formula & space group & theory & volume per atom [Å^3/atom] \\
\hline
Ge10Sn3SiC2 & #8 & r2SCAN meta-GGA & 21.5 \\